Calculated properties

1. N occupying the oxygen site in a-InGaZnO4 cooled from the melt at 270 K/ps, O site, first shell in the undefected cell: 2 Ga at 1.90, 2.04 Å + 2 In at 2.12, 2.30 Å: HISS (remark: a learned potential made the glass; not checked against measurements, and a related check on crystals missed; a single hole may be bound too weakly; one site in one model) defect correlation energy U_eff -0.52 eV